Calculated properties

HSE06 gives the (100) surface of W2RuNi in I4/mmm (3.8 Å film) a vacuum work function of 4.30 eV.

rev-vdW-DF2 gives A15 PtMo₃ in Pm3̄n a DOS within ~0.4 eV of EF of 1.027 states/eV per atom.

LDA predicts that InAuAgBSe₄ in I4̄ has a DOS within ~0.4 eV of EF of 0.176 states/eV per atom.

r2SCAN gives the Sb_As defect (next to 4 Al) in Al₂BP₂As in P3m1 (1 of 8 replaced) a calculated maximum gap around the Fermi energy of 0.276 eV and a calculated HOMO-LUMO gap of 0.276 eV.

PBEsol+DMFT predicts that Al₂Mn₂YC in P4/mmm has a largest persistent d-electron local moment in the paramagnet of 0.975 Bohr magnetons and a largest unscreened (instantaneous) d-shell local moment of 2.119 Bohr magnetons.

HSE06 gives the V_Si⁰ defect in Ir₂Mg₂Si in P4/mbm (pure-element reservoirs, 40-atom supercell) (remark: doubtful: it includes the strain energy of another functional's geometry) a defect formation enthalpy ΔHf of 2.65 eV.

r2SCAN predicts that Si substituting for B in GaAlBN3 in P21 (1 in 6) has a calculated maximum gap around the Fermi energy of 3.947 eV and a calculated HOMO-LUMO gap of 0.000 eV.

r2SCAN+D3(BJ) predicts that a sheet of TeAsCl in P3m1 (1 layer) (remark: doubtful) has a VBM depth below vacuum of 5.51 eV.

GAM predicts that Ge₃Bi₁₀Se₂Te₂₁ in P3 (pair in the far arrangement) (remark: doubtful: it includes the strain energy of another functional's geometry) has a pair association energy (negative favors association) of -0.283 eV.

PBEsol predicts that a neutral Au vacancy (site 4 of 5) in Au12Cu3Zn in P4/mmm (32-atom cell, from the pure elements) has a defect formation enthalpy ΔHf of 0.84 eV.

SOGGA gives Ni substituting for Sn in IrSn in P-3m1 (1 in 18) a DOS within ~0.4 eV of EF of 0.570 states/eV per atom.

HSE06 gives Ge₇SSe₃Te₃ in Cm a calculated maximum gap around the Fermi energy of 0.790 eV and a calculated HOMO-LUMO gap of 0.790 eV.

r2SCAN+D3(BJ) predicts that a 2D sheet of Pt₃VS₃Se₅ in Cm (1 ML) (remark: doubtful) has a CBM depth below vacuum of 5.16 eV.

BEEF-vdW gives the (010) surface plane of ordered Cd₀.₂₅Zn₀.₇₅S₀.₇₅Te₀.₂₅ in Cm (9.9 Å thin film) a VBM depth below vacuum of 5.76 eV.

PBEsol gives the N_O defect (next to 1 Co and 1 Mn) in MnCoLaSr₂O₇ in I4mm (1 of 28 replaced) (remark: doubtful) a total spin moment per cell of 19.5 Bohr magnetons.

r2SCAN+rVV10 predicts that the Sc_W defect (next to 6 S) in ordered W₀.₅Mo₀.₅S₁.₂₅Te₀.₇₅ in P3m1 (1 of 6 replaced) has a unit-cell parameter a of 3.350 angstrom, a c-axis length of 25.73 angstrom, an average nearest-neighbor distance at the 6-coordinate dopant site of 2.571 angstrom and a ΔV/V (per-atom volumes) of 1.411 %.

HLE16 gives the La_W defect in WZnO₄ in P2/c (1 of 4 replaced) a total spin moment per cell of 3 Bohr magnetons and a highest spin magnetic moment among all atomic sites of 0.811 Bohr magnetons.

PBEsol predicts that the (110) surface plane of ordered Hf₀.₄Zr₀.₆N in I4/mmm (9.1 Å thin film) has a DOS within ~0.2 eV of EF of 0.383 states/eV per atom.

HISS gives the Pd_Ni defect in L12 Ni₃Pt (1 of 24 replaced) (remark: doubtful: the cells may be in different spin or electronic states, so their differences needn't come from the stated change) a DOS within ~0.4 eV of EF of 0.301 states/eV per atom, a spin polarisation in the vicinity of the Fermi level of -21.92 %, a total spin moment per cell of 22.54 Bohr magnetons and a highest spin magnetic moment among all atomic sites of 0.991 Bohr magnetons.

HISS gives the (0001) surface plane of Bi₈AuNi₃ in R3̄ (3.7 Å thin film) (remark: doubtful: it includes the strain energy of another functional's geometry) a specific surface energy of 0.38 J/m^2.

HSE06 predicts that Ga4PAs2Sb in P-4m2 has a calculated maximum gap around the Fermi energy of 1.161 eV and a calculated HOMO-LUMO gap of 1.161 eV.

PBEsol gives ordered In₀.₅Ga₁.₅NSb in R3m a DOS within ~0.4 eV of EF of 0.252 states/eV per atom.

r2SCAN predicts that Sc₄SbTeS₂ in P2/m has a density of 4.818 g cm⁻³, an average nearest-neighbor distance ⟨dNN⟩ of 2.685 angstrom, a unit-cell parameter a of 6.724 angstrom, a length of lattice vector b of 3.874 angstrom, a c-axis length of 6.899 angstrom and an angle between the a and c axes of the conventional cell of 108.9 deg.

r2SCAN gives the Ti_Ga⁰ defect in Ga₃Ir₂Ti₃ in P6̄2m (periodic cell with 24 atoms) an avg. 1NN radial relaxation around the defect (+ outward, − inward) of 0.005 angstrom and a largest atomic shift in the host crystal of 0.085 angstrom.

HSE06 predicts that the (100) surface plane of W₄Ta in I4/m (17.8 Å thin film) has a DOS within ~0.2 eV of EF of 0.418 states/eV per atom.

LDA predicts that SrAuAg in P-6m2 has a heat of formation of -0.51 eV atom⁻¹.

r2SCAN predicts that the (001) surface plane of MoSrO₄ in P2₁/c (3.5 Å thin film) has a calculated E_gap of 4.84 eV.

r2SCAN+D3(BJ) gives the Se_Sb defect in Sr₃BSbO₃ in P6₃/mmc (1 of 6 replaced) a total spin moment per cell of 0.912 Bohr magnetons and a highest spin magnetic moment among all atomic sites of 0.020 Bohr magnetons.

PET-OMat-S (machine-learned potential) predicts that the Sc_Zr defect (12-fold site) in Zr₅Te₄ in I4/m (1 of 15 replaced) has a substitution energy of 0.26 eV.

v2-sregTM gives the (101̄1) surface plane of Pd₃Te₄ in R3̄m (10.5 Å thin film) a vacuum work function of 4.76 eV.

vdW-DF-C09 gives the (110) surface of Ti4MoCo3 in P4/mmm (6.4 Å film) a vacuum work function of 3.99 eV.

HSE06 gives the V_Si⁰ defect in a sheet of AlPSiS (periodic cell with 48 atoms) a calculated maximum gap around the Fermi energy of 1.543 eV, a calculated HOMO-LUMO gap of 0.727 eV, a total spin moment per cell of 2 Bohr magnetons and a highest spin magnetic moment among all atomic sites of 0.200 Bohr magnetons.